DFT results

[r²SCAN+rVV10] TiO2-terminated SrTiO3 (001) (cubic perovskite structure)–Sb (0001) interface (remark: this method failed a lab check: a work of adhesion's change between two substrates): work of separation = 0.42 J/m², work of adhesion (at most twice the metal's surface energy) = 0.42 J/m²